Calculated properties

When Ti₂Ga₃ in P4/m, #83 (spin-restricted) is calculated with DFT-r2SCAN, the ΔHf is -0.51 eV atom⁻¹.
We ran DFT-r2SCAN on Pd₃B₇O₁₃Br in R3, #146 and found that its ΔHf is -1.97 eV atom⁻¹.
We ran r²SCAN+rVV10 on WSbO₅ in Pc, #7 and found that its ΔHf is -1.98 eV atom⁻¹.
When Pd₂S₃ in Pmmn, #59 is calculated with rev-vdW-DF2, the ΔHf is -0.28 eV atom⁻¹.
We ran DFT-r2SCAN on SrHf2CoP4 in P2/m and found that its ΔHf is -1.05 eV atom⁻¹.
We ran DFT-HSE06 on LuTa7O19 in P-6c2 and found that its ΔHf is -3.03 eV atom⁻¹.
When Sr2MgAlN3 in C2/c is calculated with DFT-r2SCAN, the ΔHf is -0.99 eV atom⁻¹.
When Cu2VO5 in P-1 (no spin) is calculated with DFT-r2SCAN, the ΔHf is -1.44 eV atom⁻¹.
When Ag₂HgZnF₄ in I4̄2m, #121 is calculated with DFT-r2SCAN, the ΔHf is -1.44 eV atom⁻¹.
When Fe₃Ni₂₄Ge₄Sb in Pm3̄m, #221 is calculated with DFT-r2SCAN, the ΔHf is -0.15 eV atom⁻¹.
When V₂CoRuGeAs in P2₁/m, #11 is calculated with DFT-r2SCAN, the ΔHf is -0.36 eV atom⁻¹.
When K₂MgMn₂P₂F₂ in I4/mmm, #139 is calculated with DFT-r2SCAN, the ΔHf is -1.72 eV atom⁻¹.
We ran DFT-r2SCAN on CoNi5Si3 in Amm2 and found that its ΔHf is -0.47 eV atom⁻¹.
When TlCu₃O₆ in Cmmm, #65 is calculated with r²SCAN+U, the ΔHf is -0.59 eV atom⁻¹.
We ran r²SCAN+U on TiTcO4 in P1 and found that its ΔHf is -2.39 eV atom⁻¹.
When ZrMnAu₂ in C2/m, #12 is calculated with DFT-r2SCAN, the ΔHf is -0.47 eV atom⁻¹.
When TiWC₂ in P6₃/mmc, #194 is calculated with DFT-r2SCAN, the ΔHf is -0.60 eV atom⁻¹.
When InHf3N5 in C2/m is calculated with DFT-r2SCAN, the ΔHf is -1.31 eV atom⁻¹.
When La4Sb3As in Pm-3m is calculated with r²SCAN+rVV10, the ΔHf is -1.56 eV atom⁻¹.
We ran DFT-r2SCAN on Sc₂Ge in I4/mmm, #139 and found that its ΔHf is -0.76 eV atom⁻¹.
We ran r²SCAN+U on Fe₃GaO₄F₄ in P2₁/m, #11 and found that its ΔHf is -2.20 eV atom⁻¹.
We ran DFT-r2SCAN on Au₂Hf₂O₅ in P2₁/c, #14 and found that its ΔHf is -2.44 eV atom⁻¹.
We ran DFT-r2SCAN on Cu₂Mg₂O₃ in P222, #16 and found that its ΔHf is -1.86 eV atom⁻¹.
When AgCu₂AsO₄ in P4̄2₁c, #114 is calculated with r²SCAN+rVV10, the ΔHf is -0.81 eV atom⁻¹.